DFT results

amorphous InGaZnO4 quenched at 3 K/ps, In atom (bonded to 6 O; 3.48 Å from the defect) at an O vacancy holding one H (charge -1; as H on metal; the missing O was bonded to 2 In and 1 Zn; nearest metals Zn at 1.4 Å, Ga at 1.5 Å, In at 2.4 Å, Zn at 2.9 Å and Zn at 3.5 Å) by HSE06 on r2SCAN geometries (remark: such values missed their lab check, which had only other elements; a learned potential made the glass; metals trap two of the electrons, and in HSE06 such forms are almost never as stable as charge +1) => quadrupole coupling C_Q of ¹¹⁵In -134 MHz